Simulation summary

We ran r2SCAN on In₂AuAgSe₄ in I-4 and found that its average volume per atom is 27.9 Å3/atom. When Sc₂SbTe in P4/mmm is calculated with PET-OMAD-S (machine-learned potential), the average volume per atom is 24.4 Å3/atom.